zirconium palladium antimonide ZrPd2Sb in P63/mmc, hexagonal, neutral Sb_Pd center, simulation box of 32 atoms by r2SCAN => density of states within about 0.4 eV of the Fermi level 0.415 states/eV per atom
ferroelectric LiNbO3 in R3c, Zr substituting for Li, 1 in 8 by r2SCAN (remark: doubtful: the moment doesn't fit the electron count, so bands are partly filled on this k-mesh) => net spin moment of the cell 1.741 μB, largest spin moment on one atom 0.183 μB
CsAuClF2 in C2/m, monoclinic by HSE06 (remark: doubtful: it relaxed to a cell whose proportions differ from the given one's by over 8%) => calculated smallest direct gap 3.116 eV
Y2C3N6 in P-1, triclinic, Cr_Y center, sublattice concentration 1/6 by vdW-DF2 (remark: doubtful: it includes the strain energy of another functional's geometry) => substitution energy 5.55 eV